Simulation summary

formula; space group; system; theory; remark; mean electron mass [m_e]
Cd2BeMgTe4; Cm; -; DFT-PBEsol; -; 0.12
Ir3Mn3Zr3SiGe2; Imm2; -; DFT-HSE06; -; 0.70
NbTaS5; C2; -; DFT-PBEsol; doubtful: the gap is so narrow that the bands may be inverted; 0.78
Al7P4Sb2As; P1; -; DFT-PBEsol; doubtful; 0.31
ZrHf2S3Se3; P31m; -; r²SCAN+D3(BJ); -; 0.60
KRb7H2Cl2Br4; Cm; -; DFT-r2SCAN; doubtful; 0.87
Tl2PbI4; C2/m; -; DFT-r2SCAN; -; 0.39
ZrSe2; R-3m; two-dimensional crystal, 4 layers thick; vdW-DF-cx; doubtful; 0.36
Mg2Au4SiGeS6Se2; Cm; -; DFT-r2SCAN; -; 0.53
Zr3HfS8; Cm; -; rev-vdW-DF2; doubtful; 0.69
SnCdAt4; P2_1/m; -; rVV10; -; 0.23
Ga2SeS; R3m; sheet, 3 layers; DFT (LDA); -; 0.40
AlSr2GeP; P2_1/m; -; DFT (LDA); doubtful: the gap is so narrow that the bands may be inverted; 0.41
PbCl3; Fm-3m; -; DFT-r2SCAN; -; 0.22
W3Se2S3Te; Cm; -; GFN1-xTB (tight binding); doubtful: it relaxed to a cell whose proportions differ from the given one's by over 8%; 0.53
CsBrF6; R-3; -; DFT-r2SCAN; doubtful; 3.28
Sr2SnS3; C2/c; -; HISS; -; 0.27
Ga4InAs2Sb3; I-4m2; -; HISS; -; 0.05
InAsS2Se2; C2; -; DFT-r2SCAN; -; 0.74
InAlW2O8; P-3m1; -; DFT-PBEsol; -; 1.77
CdZnHgMgS4; Cm; -; MS-B86bl; -; 0.16
HgMnK2Cl6; P-1; -; DFT-HSE06; not the ground state; 0.58
Rb2MgHF3; Immm; -; HISS+SOC; -; 0.72
Bi2Sr2O2Te3; C2/m; -; DFT-HSE06; doubtful; 0.32